First-principles data

| Compound | System | Theory | Remark | Result |
|---|---|---|---|---|
| amorphous In-Ga-Zn oxide (In:Ga:Zn = 5:1:3) | O atom (bonded to 4 In and 1 Zn; 3.61 Å from the defect) at interstitial H (charge -1; as a hydroxyl; nearest metals Ga at 2.3 Å, Zn at 2.4 Å, In at 2.7 Å, Zn at 2.8 Å and In at 2.9 Å) | r2SCAN | such values missed their lab check; a learned potential made the glass; it may ionize in a larger cell; metals trap two of the electrons, and in HSE06 such forms are almost never as stable as charge +1; includes a lasting rearrangement of the glass | quadrupole coupling C_Q of ¹⁷O -1.46 MHz; field-gradient asymmetry η 0.52 |
| amorphous InGaZnO_x (In/Ga/Zn molar ratio 5/1/6) | O atom (bonded to 1 In and 3 Zn; 2.66 Å from the defect) at an O vacancy holding two H (charge +2; as one H on metal and a hydroxyl; the missing O was bonded to 1 In and 2 Zn; nearest metals Zn at 1.9 Å, Zn at 2.0 Å, In at 2.2 Å, Zn at 2.7 Å and Zn at 3.1 Å) | r2SCAN | such values missed their lab check; a learned potential made the glass | quadrupole coupling C_Q of ¹⁷O -2.05 MHz; field-gradient asymmetry η 0.11 |
| amorphous In-Zn-O with In:Zn = 1:2 | O atom (bonded to 1 In and 3 Zn at 1.95 to 2.27 Å), defect-free, melt-quenched sample 3 | HSE06 on r²SCAN geometries | such values missed their lab check; a learned potential made the glass | quadrupole coupling C_Q of ¹⁷O -2.47 MHz |
| amorphous InGaZnO_x (In/Ga/Zn molar ratio 1/2/1) | O atom (bonded to 1 Ga and 2 Zn; 2.68 Å from the defect) at an O vacancy (charge 0; the missing O was bonded to 1 In and 2 Ga; nearest metals Ga at 1.6 Å, Ga at 1.6 Å, In at 2.9 Å, Ga at 3.1 Å and Zn at 3.1 Å) | LAK on r²SCAN geometries | such values missed their lab check; a learned potential made the glass | quadrupole coupling C_Q of ¹⁷O 5.15 MHz |
| amorphous In-Zn-O with In:Zn = 1:5 | O atom (bonded to 4 Zn; 2.89 Å from the defect) at an O vacancy (charge +2; the missing O was bonded to 4 Zn; nearest metals Zn at 1.9 Å, Zn at 1.9 Å, Zn at 2.1 Å, Zn at 2.3 Å and Zn at 3.4 Å) | r2SCAN | such values missed their lab check; a learned potential made the glass; includes a lasting rearrangement of the glass | quadrupole coupling C_Q of ¹⁷O -2.34 MHz; field-gradient asymmetry η 0.39 |
| amorphous Ga-Zn-O with Ga:Zn = 2:1 | O atom (bonded to 2 Ga and 1 Zn at 1.80 to 2.00 Å), defect-free, melt-quenched sample 3 | HSE06 on r²SCAN geometries | such values missed their lab check; a learned potential made the glass | quadrupole coupling C_Q of ¹⁷O 6.11 MHz |
| amorphous In-Ga-Zn oxide (In:Ga:Zn = 3:1:1) | O atom (bonded to 3 In and 1 Ga; 3.78 Å from the defect) at an O vacancy with one H 3.6 Å away (charge -1; as H on metal; the missing O was bonded to 2 In and 1 Zn; the metals nearest to the vacant site are In at 1.6 Å, In at 2.1 Å, In at 2.2 Å, Zn at 2.6 Å and Zn at 3.1 Å) | LAK on r²SCAN geometries | such values missed their lab check; a learned potential made the glass; it may ionize in a larger cell; metals trap two of the electrons, and in HSE06 such forms are almost never as stable as charge +1; the sign means little, as η is near 1 | quadrupole coupling C_Q of ¹⁷O -2.35 MHz |
| amorphous In-Zn-O with In:Zn = 5:1 | O atom (bonded to 4 In; to 3 In without the defect; 2.78 Å from the defect) at an O vacancy (charge +2; the missing O was bonded to 4 In; nearest metals In at 2.4 Å, In at 2.4 Å, In at 2.6 Å, In at 2.7 Å and In at 3.6 Å) | LAK on r²SCAN geometries | such values missed their lab check; a learned potential made the glass; the sign means little, as η is near 1 | quadrupole coupling C_Q of ¹⁷O -3.99 MHz |
| amorphous InGaZnO_x (In/Ga/Zn molar ratio 1/1/2) | O atom (bonded to 1 Ga and 2 Zn at 1.82 to 1.93 Å), defect-free, melt-quenched sample 7 | r2SCAN | such values missed their lab check; a learned potential made the glass | quadrupole coupling C_Q of ¹⁷O 5.19 MHz; field-gradient asymmetry η 0.28 |
| non-crystalline In$_{2}$O$_{3}$ | O atom (bonded to 4 In at 2.13 to 2.51 Å), defect-free, melt-quenched sample 7 | r2SCAN | such values missed their lab check; a learned potential made the glass | quadrupole coupling C_Q of ¹⁷O 3.24 MHz; field-gradient asymmetry η 0.45 |
| amorphous InGaZnO_x (In/Ga/Zn molar ratio 1/1/4) | O atom (bonded to 1 In, 1 Ga and 1 Zn; 2.81 Å from the defect) at an O vacancy holding one H (charge +1; as H on metal; the missing O was bonded to 1 In and 3 Zn; nearest metals Zn at 1.8 Å, Zn at 1.8 Å, Zn at 2.0 Å, In at 2.4 Å and Ga at 3.6 Å) | LAK on r²SCAN geometries | such values missed their lab check; a learned potential made the glass | quadrupole coupling C_Q of ¹⁷O 4.55 MHz |
| amorphous Ga-Zn oxide (Ga:Zn = 1:1) | O atom (bonded to 2 Ga; to 2 Ga and 1 Zn without the defect; 3.23 Å from the defect) at an O vacancy (charge +2; the missing O was bonded to 2 Ga and 1 Zn; nearest metals Zn at 2.0 Å, Ga at 2.2 Å, Ga at 2.9 Å, Zn at 3.3 Å and Ga at 3.5 Å) | LAK on r²SCAN geometries | such values missed their lab check; a learned potential made the glass; the sign means little, as η is near 1 | quadrupole coupling C_Q of ¹⁷O 3.91 MHz |
| amorphous In-Zn-O with In:Zn = 1:1 | O atom (bonded to 1 In and 2 Zn; 3.12 Å from the defect) at an O vacancy holding one H (charge -1; as H on metal; the missing O was bonded to 1 In and 2 Zn; nearest metals Zn at 1.8 Å, In at 2.4 Å, Zn at 2.4 Å, In at 3.4 Å and Zn at 3.7 Å) | r2SCAN | such values missed their lab check; a learned potential made the glass; it may ionize in a larger cell; metals trap two of the electrons, and in HSE06 such forms are almost never as stable as charge +1 | quadrupole coupling C_Q of ¹⁷O -3.34 MHz; field-gradient asymmetry η 0.80 |
| amorphous In-Ga-O with In:Ga = 1:2 | O atom (bonded to 1 In and 2 Ga at 1.86 to 2.20 Å), defect-free, melt-quenched sample 5 | HSE06 on r²SCAN geometries | such values missed their lab check; a learned potential made the glass | quadrupole coupling C_Q of ¹⁷O 4.27 MHz |
| amorphous InGaZnO_x (In/Ga/Zn molar ratio 1/4/1) | O atom (bonded to 3 Ga at 1.87 to 2.14 Å), defect-free, melt-quenched sample 6 | HSE06 on r²SCAN geometries | such values missed their lab check; a learned potential made the glass | quadrupole coupling C_Q of ¹⁷O 6.58 MHz |
| amorphous Ga-Zn oxide (Ga:Zn = 1:2) | O atom (bonded to 1 Ga and 2 Zn at 1.84 to 1.96 Å), defect-free, quenched sample 7 | HSE06 on r²SCAN geometries | such values missed their lab check; a learned potential made the glass | quadrupole coupling C_Q of ¹⁷O -5.44 MHz |
| amorphous In-Zn-O with In:Zn = 2:1 | O atom (bonded to 4 In at 2.12 to 2.38 Å), defect-free, melt-quenched sample 5 | r2SCAN | such values missed their lab check; a learned potential made the glass | quadrupole coupling C_Q of ¹⁷O 2.57 MHz; field-gradient asymmetry η 0.41 |
| amorphous InGaZnO_x (In/Ga/Zn molar ratio 10/1/1) | O atom (bonded to 4 In at 2.15 to 2.33 Å), defect-free, melt-quenched sample 6 | r2SCAN | such values missed their lab check; a learned potential made the glass | quadrupole coupling C_Q of ¹⁷O -1.58 MHz; field-gradient asymmetry η 0.44 |
| amorphous In-Ga-O with In:Ga = 1:5 | O atom (bonded to 1 In and 2 Ga; 3.74 Å from the defect) at interstitial H (charge +1; as a hydroxyl; nearest metals Ga at 2.4 Å, Ga at 2.6 Å, Ga at 2.9 Å, Ga at 2.9 Å and In at 3.1 Å) | r2SCAN | such values missed their lab check; a learned potential made the glass; includes a lasting rearrangement of the glass | quadrupole coupling C_Q of ¹⁷O 4.80 MHz; field-gradient asymmetry η 0.30 |
| amorphous InGaZnO4 | O atom (bonded to 1 Ga and 3 Zn; to 1 Ga and 2 Zn without the defect; 2.87 Å from the defect) at interstitial H (charge +1; as a hydroxyl; nearest metals In at 2.5 Å, Zn at 2.5 Å, Zn at 2.5 Å, Ga at 2.8 Å and Zn at 3.1 Å) | HSE06 on r²SCAN geometries | such values missed their lab check; a learned potential made the glass | quadrupole coupling C_Q of ¹⁷O 3.89 MHz |
| amorphous InGaZnO_x (In/Ga/Zn molar ratio 4/1/1) | O atom (bonded to 2 In and 2 Zn at 1.96 to 2.24 Å), defect-free, melt-quenched sample 6 | HSE06 on r²SCAN geometries | such values missed their lab check; a learned potential made the glass | quadrupole coupling C_Q of ¹⁷O -1.24 MHz |
| amorphous In-Zn-O with In:Zn = 1:3 | O atom (bonded to 2 In and 2 Zn; 3.47 Å from the defect) at an O vacancy (charge 0; the missing O was bonded to 3 In and 1 Zn; nearest metals In at 1.8 Å, In at 2.0 Å, Zn at 2.5 Å, In at 2.7 Å and In at 3.5 Å) | r2SCAN | such values missed their lab check; a learned potential made the glass; it may ionize in a larger cell | quadrupole coupling C_Q of ¹⁷O 2.36 MHz; field-gradient asymmetry η 0.82 |
| amorphous In-Ga-Zn oxide (In:Ga:Zn = 2:3:1) | O atom (bonded to 3 Ga; 2.53 Å from the defect) at an O vacancy (charge +2; the missing O was bonded to 2 In, 1 Ga and 1 Zn; nearest metals In at 2.1 Å, Ga at 2.2 Å, In at 2.3 Å, Zn at 2.6 Å and In at 3.2 Å) | HSE06 on r²SCAN geometries | such values missed their lab check; a learned potential made the glass | quadrupole coupling C_Q of ¹⁷O 4.78 MHz |
| amorphous InGaZnO_x (In/Ga/Zn molar ratio 2/1/2) | O atom (bonded to 1 In and 2 Zn; 2.94 Å from the defect) at interstitial H (charge +1; as a hydroxyl; nearest metals Zn at 2.5 Å, Ga at 2.5 Å, Zn at 2.5 Å, In at 2.7 Å and In at 2.7 Å) | LAK on r²SCAN geometries | such values missed their lab check; a learned potential made the glass; includes a lasting rearrangement of the glass | quadrupole coupling C_Q of ¹⁷O -1.45 MHz |